DFT-r2SCAN predicts that amorphous SiOₓ (x = 1.75) containing one interstitial Al atom (q = +1, ensemble mean over amorphous models, lowest-energy site in each) (remark: this method missed its lab check; the glass is a bond-switching model) has a d_min(Al–X), X = any neighbouring atom of 1.69 Å. ωB97M-V/SMD//B3LYP-D4 predicts that the second transition state in the aqueous cleavage of the Si-Si bond of Si(SiH3)2(OH)-SiH3 (a cluster model of silicon) by HF2⁻ (2 further explicit waters, etchant at 1 mol/L, associative path; at this point: Si-Si breaks) has a WBI(Si–Si_leaving) of 0.06, a net atomic charge of the silicon centre from intrinsic atomic orbitals of 1.11 e and an IAO atomic charge on the departing Si atom of -0.26 e. harmonic transition-state theory on RPBE//rev-vdW-DF2 gives the bond-breaking step NH3* → NH2* + hydrogen adatom on ruthenium (0001) with a preadsorbed CH2CHCHCH2 density of 2.0 nm⁻² (surface cell area 1.02 nm²) (remark: any barrier to entering the layer is left out) a log10 of the unblocked reaction probability per gas-surface encounter at 300 °C (no blocking by the layer) of -10.3. r²SCAN ΔSCF predicts that an In atom (with a share of the trapped electrons; neighbours O at 2.28, 2.31, 2.48 and 2.55 Å; nearest metal Zn at 3.18 Å; 3.47 Å from the defect) at interstitial H (charge -1; as a hydroxyl; nearest metals Zn at 2.2 Å, Ga at 2.5 Å, Ga at 2.7 Å, In at 2.8 Å and Ga at 3.0 Å) in amorphous indium gallium zinc oxide with an atomic ratio of In:Ga:Zn = 1:3:2 (remark: not checked against measurements; a learned potential made the glass; it may ionize in a larger cell; metals trap two of the electrons, and in HSE06 such forms are almost never as stable as charge +1; includes a lasting rearrangement of the glass; without the cell's charged background, about 0.2 eV higher per unit of positive charge) has an In 3d XPS binding energy shift vs. the mean over In atoms in the defect-free film of -0.87 eV. PBEsol + dilute-defect thermodynamics with r²SCAN vibrations gives Si vacancy in LuSi (Cmcm) (remark: the same calculation in r2SCAN missed its lab check on diffusion in compounds) a log₁₀ of the thermal-equilibrium defect concentration per lattice site at 400 °C at exact stoichiometry of -16.2, a log10 c_eq (per lattice site) at 400 °C, Lu-rich by 0.2 at.% of -2.4 and a log10 c_eq (per lattice site) at 400 °C, Si-rich by 0.2 at.% of -23.6. DFT-r2SCAN predicts that magnesium replacing boron at the intrinsic stacking fault on the (111) plane in boron nitride (F-43m, no. 216) (in the q = -1 charge state) (remark: not checked against measurements) has a dopant segregation energy at the site closest to the fault plane, taken from the side of the polar fault with the lower dopant energy, negative values meaning segregation is favored of -0.475 eV. harmonic transition-state theory on r²SCAN+rVV10//rev-vdW-DF2 predicts that the surface reaction Al(CH3)3(ads) + CuCl(ads) → Al(CH3)3Cl(ads) + Cu(ads) on Al-terminated θ-CuAl2(001) (remark: the same calculation in rev-vdW-DF2 missed its lab check on barriers) has a log10 of the site-normalized forward rate constant in s⁻¹ at unit coverages, 200 °C of 7.7, a log10 of the site-normalized forward rate constant in s⁻¹ at unit coverages, 300 °C of 8.5 and a log10 of the site-normalized forward rate constant in s⁻¹ at unit coverages, 400 °C of 9.0. ωB97M-V//ωB97X-D3(BJ) predicts that the gas-phase dissociative electron attachment e⁻ + Sr(allyl)2 → Sr(allyl)⁻ + allyl (remark: not checked against measurements) has a thermochemical threshold E_th(0 K) of 1.65 eV.